1. Zr4O [R-3], (11-23) surface: PBEsol surface energy γ 1.94 J/m^2
2. LuScRu2 [#225]: PBEsol ΔEf -0.42 eV per atom
3. NaSrHg [I4/mmm]: r2SCAN+rVV10 K0 23 GPa
4. InAl3Sb4 [P-43m]: r2SCAN+rVV10 calculated energy band gap 1.17 eV